Simulation summary

## TaMoNiAl (F-43m, cubic)
HISS results
remark: doubtful: the average over energy may be far from the value at the Fermi level itself, and can even change the other way
DOS within ~0.4 eV of EF: 0.123 states/eV per atom

## LaIr2PdAl4 (R-3m), Ga substituting for Al (13-fold site), 1 in 16
r2SCAN+rVV10+SOC results
DOS within ~0.4 eV of EF: 0.379 states/eV per atom

## Nb3TiC2Sn2 (P3m1, trigonal), substitutional Al impurity at the Sn site (next to 6 Nb and 6 Sn), 1 in 8
PBEsol results
DOS within ~0.4 eV of EF: 0.517 states/eV per atom

## W2Mo5C7 (P-6m2, hexagonal), substitutional Si impurity at the C site (site 2 of 4), 4.76% Si
r2SCAN+SOC results
DOS within ~0.4 eV of EF: 0.217 states/eV per atom

## Hf4Zr3C7 (R-3m, rhombohedral), neutral missing Zr atom (site 1 of 2), 42-atom cell
PBEsol results
DOS within ~0.4 eV of EF: 0.276 states/eV per atom

## Ca2AgGa6Sn (P-4m2, tetragonal)
HSE06 results
DOS within ~0.4 eV of EF: 0.192 states/eV per atom

## Mg5Pt6Al (Immm, orthorhombic), substitutional Au impurity at the Pt site (13-fold site), 1 in 12
LDA results
DOS within ~0.4 eV of EF: 0.229 states/eV per atom

## Zr3O (R-3c, rhombohedral)
MS0 results
DOS within ~0.4 eV of EF: 0.529 states/eV per atom

## Hf8C2N3 (C2/m)
r2SCAN+SOC results
DOS within ~0.4 eV of EF: 0.404 states/eV per atom

## Ta8Ag (C2/m, monoclinic)
PBEsol results
DOS within ~0.4 eV of EF: 0.887 states/eV per atom

## La6Sb5Se (C2/m, monoclinic), substitutional Y impurity at the La site (site 1 of 2), 1 in 18
PBEsol results
DOS within ~0.4 eV of EF: 0.259 states/eV per atom

## ZrIr2 (I41/amd, tetragonal)
HISS results
DOS within ~0.4 eV of EF: 0.428 states/eV per atom

## Ti4Mo3Al9 (P4/mmm, tetragonal), substitutional Mg impurity at the Ti site (site 2 of 3), 1 in 8
r2SCAN results
DOS within ~0.4 eV of EF: 0.583 states/eV per atom

## Ba2AgZn3In4 (P-4m2, tetragonal)
PBEsol results
DOS within ~0.4 eV of EF: 0.531 states/eV per atom

## Ti8CN4 (P-4m2, tetragonal), substitutional W impurity at the Ti site (site 1 of 4), 1 in 16
r2SCAN results
DOS within ~0.4 eV of EF: 0.531 states/eV per atom

## BaRu2AsP (I4mm, tetragonal)
vdW-DF3-opt1 results
DOS within ~0.4 eV of EF: 0.384 states/eV per atom